First-principles data

CaScAl (P63/mmc) by r2SCAN => reflectivity (450 nm) 39 %, reflectivity (550 nm) 57 %, reflectivity (633 nm) 57 %, reflectivity (650 nm) 58 %
Ca3Zn4Si2 (C2/m) by r2SCAN => reflectivity (450 nm) 49 %, reflectivity (550 nm) 57 %, reflectivity (633 nm) 60 %, reflectivity (650 nm) 61 %
SrPd2P2 (I4/mmm) by r2SCAN => reflectivity (450 nm) 40 %, reflectivity (550 nm) 39 %, reflectivity (633 nm) 43 %, reflectivity (650 nm) 41 %
Sc3AuZn8 (R3m) by r2SCAN => reflectivity (450 nm) 53 %, reflectivity (550 nm) 57 %, reflectivity (633 nm) 62 %, reflectivity (650 nm) 63 %
Sr2In5Al3 (P-4m2) by r2SCAN => reflectivity (450 nm) 69 %, reflectivity (550 nm) 59 %, reflectivity (633 nm) 61 %, reflectivity (650 nm) 61 %
Er5Si3C (P63/mcm) by r2SCAN => reflectivity (450 nm) 43 %, reflectivity (550 nm) 45 %, reflectivity (633 nm) 42 %, reflectivity (650 nm) 41 %
TaRh2Zn (I4/mmm) by r2SCAN => reflectivity (450 nm) 51 %, reflectivity (550 nm) 51 %, reflectivity (633 nm) 50 %, reflectivity (650 nm) 49 %
Sc3Pd5 (Cmmm) by r2SCAN => reflectivity (450 nm) 45 %, reflectivity (550 nm) 50 %, reflectivity (633 nm) 48 %, reflectivity (650 nm) 49 %
Sr2MgNi3As4 (P-4m2) by r2SCAN => reflectivity (450 nm) 33 %, reflectivity (550 nm) 22 %, reflectivity (633 nm) 31 %, reflectivity (650 nm) 35 %
La4SiSeS2 (P2/m) by r²SCAN+rVV10 => reflectivity (450 nm) 25 %, reflectivity (550 nm) 25 %, reflectivity (633 nm) 30 %, reflectivity (650 nm) 30 %
WFe5 (P4/mmm) by r2SCAN => reflectivity (450 nm) 52 %, reflectivity (550 nm) 55 %, reflectivity (633 nm) 57 %, reflectivity (650 nm) 58 %
SrCaZnGa (Amm2) by r2SCAN => reflectivity (450 nm) 52 %, reflectivity (550 nm) 50 %, reflectivity (633 nm) 64 %, reflectivity (650 nm) 64 %
YCo3B2 (P6/mmm) by r2SCAN => reflectivity (450 nm) 47 %, reflectivity (550 nm) 52 %, reflectivity (633 nm) 55 %, reflectivity (650 nm) 56 %
Y2Cu3ZnAl4 (P-4m2) by r2SCAN => reflectivity (450 nm) 47 %, reflectivity (550 nm) 39 %, reflectivity (633 nm) 49 %, reflectivity (650 nm) 56 %
SrCaMg2Au4 (R-3m) by r2SCAN => reflectivity (450 nm) 62 %, reflectivity (550 nm) 63 %, reflectivity (633 nm) 64 %, reflectivity (650 nm) 67 %
V3AuC (Pm-3m) by r2SCAN => reflectivity (450 nm) 52 %, reflectivity (550 nm) 55 %, reflectivity (633 nm) 58 %, reflectivity (650 nm) 59 %
V2AlC (R3m) by r2SCAN => reflectivity (450 nm) 43 %, reflectivity (550 nm) 47 %, reflectivity (633 nm) 46 %, reflectivity (650 nm) 46 %
Ba3LaBi2O9 (P-3m1) by r2SCAN => reflectivity (450 nm) 16 %, reflectivity (550 nm) 19 %, reflectivity (633 nm) 15 %, reflectivity (650 nm) 15 %
NiCuIn4 (I4/mcm) by r2SCAN => reflectivity (450 nm) 67 %, reflectivity (550 nm) 65 %, reflectivity (633 nm) 69 %, reflectivity (650 nm) 69 %
MgAuIn (P-62m) by r2SCAN => reflectivity (450 nm) 76 %, reflectivity (550 nm) 74 %, reflectivity (633 nm) 76 %, reflectivity (650 nm) 77 %
Pt7Ge (Fm-3m) by r2SCAN => reflectivity (450 nm) 62 %, reflectivity (550 nm) 63 %, reflectivity (633 nm) 64 %, reflectivity (650 nm) 65 %
Ca3Co8B6 (Fmmm) by r2SCAN => reflectivity (450 nm) 43 %, reflectivity (550 nm) 47 %, reflectivity (633 nm) 51 %, reflectivity (650 nm) 50 %
ytterbium dicarbide (I4/mmm) by r2SCAN => reflectivity (450 nm) 14 %, reflectivity (550 nm) 29 %, reflectivity (633 nm) 40 %, reflectivity (650 nm) 42 %
GdCr2Si2 (I4/mmm) by r2SCAN => reflectivity (450 nm) 44 %, reflectivity (550 nm) 49 %, reflectivity (633 nm) 52 %, reflectivity (650 nm) 51 %